[a mean-field microkinetic model on RPBE//rev-vdW-DF2 (worse than guessing on published processes)] AB-type Mo-on-Mo(110) thermal ALD (A = Mo(acac)3, B = CH3CH2OH), doses: 10 Pa for 2 s then 100 Pa for 10 s, with 5 s purges, acac: acetylacetonate (remark: this model missed its lab check; the precursor already loosens a ligand as it lands; the model has no sink for the precursor's carbon, so any that stays limits growth; no growth of Mo, with solid Mo2C favoured; that may be false, as this functional puts deposition too far uphill): net Mo gain per ALD cycle at a substrate temperature of 100 °C = 0.00 atoms/nm², net Mo gain per ALD cycle at a substrate temperature of 200 °C = 0.00 atoms/nm², net Mo gain per ALD cycle at a substrate temperature of 300 °C = 0.00 atoms/nm²